Formula; Symmetry; Method; Energy separation ΔE to the next valence band [eV]
GaRaSiH; P3m1; r2SCAN; 0.00
C15H18BrNO3; P21; r²SCAN+rVV10; 0.09
TiSr3Ge2O9; P-3m1; r2SCAN; 0.00
K3Pr2PmO6; C2/m; r2SCAN; 0.00